{"compound": "Nb-Ru-Al compound NbRu₃Al₂", "space_group": "P4/mmm", "system": "neutral Al monovacancy, pure-element reservoirs, 24-atom supercell", "method": "vdW-DF2", "remark": "doubtful: it includes the strain energy of another functional's geometry", "formation energy [eV]": 2.9}
{"compound": "sodium barium iridium hydride (NaBaIrH₆)", "space_group": "F4̄3m", "system": "Ni on the Ir site, 1 of 4 replaced", "method": "HSE", "calculated gap between filled and empty levels [eV]": 0.000}
{"compound": "Ti-Fe compound Ti₂Fe", "space_group": "I4/mmm", "system": "(101)-oriented surface, 8.4 Å thick film", "method": "r2SCAN+rVV10", "surface energy [J/m2]": 2.8}
{"compound": "Zr-Cr-Zn compound Zr₂CrZn", "space_group": "P4/mmm", "system": "(110)-oriented surface, 9.2 Å thick film", "method": "BEEF-vdW", "work function [eV]": 4.2}
{"compound": "Y4IrTe3", "space_group": "Cmmm", "system": "neutral Y-on-Te antisite (site 1 of 2), 32-atom cell", "method": "r²SCAN", "mean outward shift of the defect site's first shell of neighbours [Å]": 0.266, "largest shift of a host atom [Å]": 0.314}
{"compound": "gadolinium platinum silicide (GdPtSi)", "space_group": "I4₁md", "system": "(110)-oriented surface, 4.3 Å thick film", "method": "HSE", "density of states within about 0.2 eV of the Fermi level [states/eV per atom]": 0.508, "spin polarisation near the Fermi level [%]": 56.75, "largest spin moment on one atom [μB]": 7.192}
{"compound": "Bi₂O₂Te", "space_group": "I4/mmm", "system": "Sb on the Bi site, 10% Sb doping", "method": "HISS+SOC", "remark": "doubtful: this method may have relaxed the cell to another structure than the given one", "calculated widest gap near the Fermi level [eV]": 0.701, "calculated gap between filled and empty levels [eV]": 0.701}
{"compound": "magnesium zinc antimonide (Mg₂ZnSb₂)", "space_group": "P3m1", "system": "Cd on the Zn site, 1 of 9 replaced", "method": "HSE", "substitution energy [eV]": 0.0}
{"compound": "lanthanum copper germanide (LaCu₃Ge₂)", "space_group": "P6₃/mmc", "system": "Ga on the Ge site, 1 of 12 replaced", "method": "r²SCAN", "lattice constant a [Å]": 4.116, "lattice constant c [Å]": 14.12, "mean distance from the doped site to its 10 nearest neighbours [Å]": 2.765, "change in volume per atom [%]": 0.063}
{"compound": "calcium lanthanum selenide (CaLa₂Se₄)", "space_group": "P2/m", "system": "neutral Se monovacancy (5-fold site), pure-element reservoirs, 28-atom supercell", "method": "r2SCAN+D3(BJ)-ATM", "remark": "doubtful: it includes the strain energy of another functional's geometry", "formation energy [eV]": 5.1}
{"compound": "Co-Fe compound CoFe", "space_group": "P6̄m2", "system": "neutral Co monovacancy, in the cobalt-rich limit, using a cell of 36 atoms", "method": "r2SCAN+rVV10", "remark": "doubtful: it includes the strain energy of another functional's geometry", "formation energy [eV]": 1.7}
{"compound": "Ca-Zr-Pd compound Ca₃ZrPd₄", "space_group": "P4/mmm", "system": "(110)-oriented surface, 12.0 Å thick film", "method": "r²SCAN", "calculated band gap [eV]": 0.0}